Calculated properties

* OH/H-terminated Si(100)-(2×1) (one of each per dimer, all OH on the same side of the dimer row), Cl atom (bonded to Mo; one of 2 alike) of intact adsorbed MoO2Cl2, coverage 0.85 per nm²: r2SCAN ΔSCF on r2SCAN+rVV10 geometries (remark: not checked against measurements; at best metastable, as a reacted form is lower) initial-state part of the Cl 2p3/2 shift (relative to Cl bonded to Mo in gaseous MoO2Cl2) -1.18 eV
* bare Mo(110), Cl atom (in Cl3Ta; bonded to Ta) of reacted TaCl5 (split into Cl3Ta (on Mo) and 2 × Cl (on Mo)), coverage 0.89 per nm²: r2SCAN ΔSCF on r2SCAN+rVV10 geometries (remark: not checked against measurements; other products may be lower) initial-state part of the Cl 2p3/2 shift (relative to Cl bonded to Ta in gaseous TaCl5, the mean over its unlike such atoms, after adding the adsorbate-free surface's work function) -0.62 eV
* O-covered Ir(111) (0.25 ML, fcc sites, 2×2), Cl atom (in Cl3Si; bonded to Si; one of 2 alike) of reacted Si2Cl6 (split into Cl2Si (on Ir and O), Cl3OSi (with O from the slab, on Ir) and Cl (on Ir)), coverage 0.98 per nm²: r2SCAN ΔSCF on r2SCAN+rVV10 geometries (remark: not checked against measurements; other products may be lower) initial-state part of the Cl 2p3/2 shift (relative to Cl bonded to Si in gaseous Si2Cl6, after adding the adsorbate-free surface's work function) 0.41 eV